Task: estimate the DD-RSH-CAM result for interstitial Cu (Cu_i) in ferroelectric lithium niobate (No. 161).
Answer: minimum Cu–O interatomic distance in charge state +5 1.90 Å

Q: What does r2SCAN meta-GGA give for substitutional Cu on the Ti site (Cu_Ti) in PZT 50/50 (No. 160) (remark: this charge state isn't settled)?
A: The minimum Cu–O interatomic distance in charge state +1 is 1.92 Å, the Cu displacement from the ideal lattice site, charge state +1 is 0.30 Å, the minimum Cu–O interatomic distance in charge state -1 is 1.99 Å, the Cu displacement from the ideal lattice site, charge state -1 is 0.09 Å, the minimum Cu–O interatomic distance in charge state -2 is 1.97 Å and the Cu displacement from the ideal lattice site, charge state -2 is 0.06 Å.

Task: estimate the HSE06 hybrid DFT result for interstitial Cu in WO3 (P21/c).
Answer: minimum Cu–O interatomic distance in charge state +3 1.77 Å, minimum Cu–O interatomic distance in charge state +2 1.93 Å and minimum Cu–O interatomic distance in charge state +1 2.13 Å

Q: What does DD-RSH-CAM give for substitutional Cu on the Li site (Cu_Li) in ferroelectric lithium tantalate?
A: The minimum Cu–O interatomic distance in charge state +4 is 1.91 Å, the Cu displacement from the ideal lattice site, charge state +4 is 0.18 Å, the minimum Cu–O interatomic distance in charge state +3 is 1.95 Å, the Cu displacement from the ideal lattice site, charge state +3 is 0.25 Å, the minimum Cu–O interatomic distance in charge state +2 is 1.98 Å and the Cu displacement from the ideal lattice site, charge state +2 is 0.27 Å.

Task: estimate the r2SCAN meta-GGA result for interstitial Cu in α-Ga2O3 (R-3c).
Answer: minimum Cu–O interatomic distance in charge state +3 1.97 Å, minimum Cu–O interatomic distance in charge state +2 1.97 Å and minimum Cu–O interatomic distance in charge state +1 2.05 Å

Task: estimate the HSE06 hybrid DFT result for interstitial Cu (Cu_i) in C-type scandium oxide (remark: this charge state isn't settled).
Answer: minimum Cu–O interatomic distance in charge state +3 2.01 Å, minimum Cu–O interatomic distance in charge state +2 2.00 Å and minimum Cu–O interatomic distance in charge state +1 2.10 Å

Q: What does HSE06 hybrid DFT give for Cu on Hf's site in HfZrO4 (P21) (an ordered alloy)?
A: The minimum Cu–O interatomic distance in charge state -2 is 1.98 Å, the Cu displacement from the ideal lattice site, charge state -2 is 0.27 Å, the minimum Cu–O interatomic distance in charge state -3 is 1.91 Å and the Cu displacement from the ideal lattice site, charge state -3 is 0.92 Å.